We ran LAK on r2SCAN geometries on a Zn atom (neighbours O at 1.97, 2.00, 2.05 and 2.11 Å; nearest metal In at 2.98 Å; 1.86 Å from the defect) at an O vacancy (charge +2; the missing O was bonded to 1 In, 1 Ga and 2 Zn; nearest metals Zn at 1.9 Å, Ga at 2.4 Å, Zn at 2.5 Å, In at 2.6 Å and Ga at 3.4 Å) in InGaZnO₄ in the amorphous phase (remark: such values missed their lab check; a learned potential made the glass; includes a lasting rearrangement of the glass) and found that its ⁶⁷Zn quadrupole coupling constant (C_Q) is -13.3 MHz and its asymmetry parameter η of the electric field gradient tensor is 0.43.